DFT results

r2SCAN run on V-Ir-Al compound V6IrAl in Pm-3, neutral interstitial H atom, 32-atom cell finished: maximum host-atom displacement = 0.077 Å
MACE-MPA-0 (machine-learned potential) run on thallium thiogallate in I222 finished: average volume per atom = 25 Å³/atom